r²SCAN run on Ba2CoAgN [P4/mmm], neutral Co vacancy, 30-atom cell (remark: doubtful) finished: average outward displacement of the defect's nearest neighbors = 0.184 Å, maximum change in position of a host atom = 0.184 Å
r²SCAN+D3(BJ) run on Zn5HgSe6 (zinc mercury selenide) [P1] finished: theoretical E_g = 0.85 eV
HISS run on Ba2ScBiO6 (barium scandium bismuth oxide) [R-3] finished: theoretical width of the largest electronic gap close to E_F = 4.296 eV, theoretical HOMO-LUMO gap = 4.296 eV
r²SCAN run on YGa3As4 [Pmm2] finished: volume = 25.4 Å³ per atom